DFT results

Task: estimate the rVV10 result for CaPb2O2Cl2 in C2/m.
Answer: lowest zone-center optical phonon frequency (negative if imaginary) 52.39 cm-1

Q: What does HSE06 give for tetragonal Mg₂Sc₂Ag₃Zn in P-4m2?
A: The DOS near EF (about ±0.4 eV) is 0.478 states/eV per atom.